SrThV2O8 (I-4m2) was studied in r²SCAN + SOC, where its r2SCAN gap with SOC equals 3.45 eV.
Ta4SiC2 (Cmcm) was studied in r2SCAN, where its average imaginary part of the interband relative permittivity (800–2500 nm) equals 50.
Within r2SCAN, Ca2InGa2 (C2/m) is found to have a Ca 3d projected DOS at the Fermi level (states/eV per Ca atom) of 0.30, an In 5s projected DOS at the Fermi level (states/eV per In atom) of 0.017, an In 5p projected DOS at the Fermi level (states/eV per In atom) of 0.21, a Ga 4s projected DOS at the Fermi level (states/eV per Ga atom) of 0.020 and a Ga 4p projected DOS at the Fermi level (states/eV per Ga atom) of 0.44.
CaRhAsO6 (P-31c) was studied in HSE06, where its calculated E_gap equals 1.1 eV.
Pd8Bi2As (C2/m) was studied in r2SCAN, where its bare plasma frequency ωpl equals 4.04 eV, its RMS Fermi velocity equals 4.86 ×10⁵ m/s, its product of electrical resistivity ρ and carrier mean free path λ equals 15.6 ×10⁻¹⁶ Ω m², its minimum plasma energy ħω_p equals 3.12 eV, its maximum plasma frequency equals 4.46 eV and its best-axis ρλ equals 12.7 ×10⁻¹⁶ Ω m².
Within r2SCAN, Ba2Cu4GeSb3 (P-4m2) is found to have a bulk modulus B of 64 GPa.
Li9Mg3(PO4)4F3 (P63) was studied in r2SCAN, where its CBM effective mass equals 0.61 m₀.
CaGa5 (I4/mmm) was studied in r2SCAN, where its average QTAIM atomic volume of Ca equals 14.7 Å³ and its average QTAIM atomic volume of Ga equals 21.0 Å³.